## PbAl$_2$(SeO$_3$)$_4$ in P1, triclinic
r²SCAN results
effective electron mass at 27° to the [110] direction: 0.83 m₀
effective electron mass at 12° to the [1$\bar{1}$1] direction: 1.3 m₀
effective electron mass at 16° to the [011] direction: 6.4 m₀

## AuSbSe in Cm, monoclinic
r2SCAN+rVV10 results
average Au Bader charge: -0.31 e
average Sb Bader charge: 0.74 e
average Se Bader charge: -0.43 e

## HfRhCu in Cmcm, orthorhombic
r²SCAN results
stiffness matrix element C$_{11}$: 252 GPa
stiffness matrix element C$_{12}$: 141 GPa
stiffness matrix element C$_{13}$: 150 GPa
stiffness matrix element C$_{22}$: 235 GPa
stiffness matrix element C$_{23}$: 141 GPa
stiffness matrix element C$_{33}$: 255 GPa

## K$_3$Tl$_3$ZrO$_8$ in R$\bar{3}$m, rhombohedral
HSE06 results
computed direct band gap: 2.31 eV
computed band gap including spin-orbit coupling: 2.18 eV
computed E$_g$^dir (with SOC): 2.30 eV

## V$_5$Si$_3$B in P6$_3$/mcm, hexagonal
r²SCAN results
V 3d partial density of states at the Fermi level per eV per V atom: 0.93
Si 3p partial density of states at the Fermi level per eV per Si atom: 0.058
B 2p partial density of states at the Fermi level per eV per B atom: 0.068

## K$_2$Mg$_5$Sn$_3$ in I4/mmm, tetragonal
r²SCAN results
formation energy: -0.27 eV atom⁻¹

## Sc$_3$PtAl$_3$Ge$_2$ in P$\bar{6}$2m, hexagonal
r²SCAN results
Re(ε) at 633 nm: 11
Im(ε) at 633 nm: 21

## Cs$_3$NaIrO$_6$ in R$\bar{3}$c, rhombohedral
r²SCAN results
bulk modulus B$_0$: 38 GPa